{"compound": "amorphous indium gallium zinc oxide with an atomic ratio of In:Ga:Zn = 3:1:2", "system": "O atom (neighbours Zn at 1.96 Å (which has 4 O), Zn at 2.05 Å (4 O), In at 2.11 Å (5 O), In at 2.31 Å (6 O)), sample 1, generated by quenching, no defect introduced, smeared by 1 eV, energy axis anchored to the peak position measured for ZnO", "method": "r2SCAN with a full core hole", "remark": "such values missed their lab check; a learned potential made the glass", "onset of the O K-edge absorption (where the cross-section reaches 0.25 Mb) [eV]": 531.62, "centroid of the O K-edge absorption (over 528 to 548 eV) [eV]": 538.55, "peak energy of the O K-edge absorption (1st of 4 peaks) [eV]": 534.8, "peak energy of the O K-edge absorption (2nd of 4 peaks) [eV]": 537.8, "peak energy of the O K-edge absorption (3rd of 4 peaks) [eV]": 540.4, "peak energy of the O K-edge absorption (4th of 4 peaks) [eV]": 547.1}
{"compound": "gas-phase dissociative electron attachment e⁻ + GeH3(NMe2) → GeH2(NMe2) + H⁻", "method": "PBE0-D3(BJ)//ωB97X-D3(BJ)", "remark": "not checked against measurements", "thermochemical threshold energy at 0 K [eV]": 2.61}
{"compound": "NH3 adsorbed on a (0001) ruthenium surface already carrying 1.9 acetylacetonate groups per square nanometer", "system": "1.59 nm² cell, acac: acetylacetonate", "method": "rev-vdW-DF2", "remark": "this method missed its lab check on clean surfaces", "adsorption energy (negative if bound) [eV]": -1.61}
{"compound": "interstitial H in amorphous In-Ga-Zn oxide (In:Ga:Zn = 2:1:1)", "system": "Fermi level at the conduction band minimum, against ½H2", "method": "HSE06 (relaxed in HSE06)", "remark": "a learned potential made the glass; not checked against measurements; some of its traps are shallow in r2SCAN, and may ionise in a larger cell", "standard deviation over sites of the formation energy (charge -1) [eV]": 0.44}
{"compound": "low-density a-InGaZnO4 (ρ = 5.53 g/cm³)", "system": "O atom (bonded to 1 In, 1 Ga and 1 Zn; 3.74 Å from the defect) at an O vacancy (charge +2; the missing O was bonded to 2 In, 1 Ga and 1 Zn; nearest metals Zn at 2.2 Å, In at 2.5 Å, In at 2.6 Å, Ga at 3.0 Å and Ga at 3.3 Å)", "method": "HSE06 on r2SCAN geometries", "remark": "such values missed their lab check; a learned potential made the glass; includes a lasting rearrangement of the glass", "quadrupole coupling C_Q of ¹⁷O [MHz]": 5.86}
{"compound": "silicon", "system": "indium substitutional next to an aluminum substitutional (InSi–AlSi), lowest formation energy configuration for each q", "method": "DFT-r2SCAN", "remark": "the pair may not be bound; one charge would lose its carrier to a band", "transition level above valence band (-1/-2) [eV]": 0.92, "pressure coefficient of the transition level's height above the valence band (-1/-2) [meV/GPa]": -2, "pressure coefficient of the transition level's depth below the conduction band (-1/-2) [meV/GPa]": -16}
{"compound": "cubic ruthenium aluminide", "space_group": "No. 221", "system": "migration of the phosphorus interstitial, highest-energy transition state of 3D migration, P with 2 Al and 4 Ru neighbors, host Al off-site", "method": "DFT-r2SCAN", "shortest P-Al distance [Å]": 2.10, "shortest P-Ru distance [Å]": 2.12, "distance of P from the nearest ideal Al site (a vacated one) [Å]": 1.14, "length of P's hop [Å]": 1.05}
{"compound": "hexagonal La2O3", "space_group": "P-3m1", "system": "N on O's site next to a vacancy of La, charge +1, spin 1/2, on the O site with 4 La at a mean 2.39 Å, about C1 symmetry, nucleus: O with 1 N at 1.36 Å and 3 La at 2.59 to 2.67 Å, 1.36 Å from the atom with the most spin", "method": "r2SCAN on HSE06 geometries", "quadrupole coupling eQVzz/h of ¹⁷O [MHz]": -11.3, "net spin on the atom (in its Voronoi cell) [electrons]": 0.165}
{"compound": "SiO2 (amorphous, F coverage 4.1 nm⁻²)", "system": "etch step (*O)SiF3 + CHF3(g) → *OCHF2 + SiF4(g) (CHF3 breaking the last Si-O back bond; once the site has reacted with 1 HF), Si site with initial Si-F bond lengths of 1.56, 1.57 and 1.57 Å and Si-O of 1.61 Å, cleavage of the 1.61 Å bond, 1.45 nm² surface cell", "method": "HSE06-D3(BJ)//r2SCAN+rVV10 with a CCSD(T) cluster correction", "remark": "r2SCAN+rVV10 missed its lab check on barriers; one patch of a glass that a learned potential made; one site of one small amorphous model; the surface is metastable, as it has a lower form", "activation barrier (from the adsorbed state) [eV]": 2.73, "transition-state energy (relative to the separated reactants) [eV]": 2.56, "reverse barrier (from the adsorbed products) [eV]": 2.80, "overall barrier (largest rise from any state to a later one, desorption included) [eV]": 2.73}
{"compound": "contact between the (111) face of face-centered cubic copper and the (001) face of CoSi in the B20 structure", "system": "layers listed bottom to top, 14:4 commensurate supercell, up to 0.5% strain, close-packed directions misaligned by 8° between successive crystals", "method": "r2SCAN + Landauer transport", "remark": "this method missed its lab check on sharp joins of pure metals; an idealized interface; sensitive to the cell, as the crystal has few channels", "specific resistance of one spin channel alone (spin up) [fΩ m²]": 60.0, "specific resistance of one spin channel alone (spin down) [fΩ m²]": 120}
{"compound": "rearranged form of amorphous Si3N4 with F and NH, after replacing 3.4 N per nm² by 3 F each", "system": "surface area of 1.16 nm² per cell", "method": "r2SCAN+rVV10", "remark": "a rebuilt layer, which a real surface needn't reach; from a provisional projection; one patch of a glass that a learned potential made", "mean F-Si ICOHP (added F bonded to 1 Si) [eV]": -8.89, "mean F-Si bond order ICOBI (added F bonded to 1 Si)": 0.66}
{"compound": "gas-phase reaction Al(N(CH3)2)2Cp → Al(N(CH3)2)Cp + N(CH3)2", "method": "ωB97M-V//PBE0-D3(BJ)", "remark": "not checked against measurements", "reaction enthalpy at 298 K [kJ/mol]": 364.3}